| formula | space group | theory | log moment slope with log volume | hydrostatic bulk modulus [GPa] |
|---|---|---|---|---|
| AgMnIn4S8 | R3m | r²SCAN | 0.46 | 72.9 |